Simulation summary

With GGA-PBE, we obtain for a neutral Se-site vacancy (V_Se) (site 7 of 7) in W4Se7Te (No. 6) (supercell size: 24 atoms, reference: pure elements) (remark: doubtful: it includes the strain energy of another functional's geometry) a defect formation energy of 2.80 eV.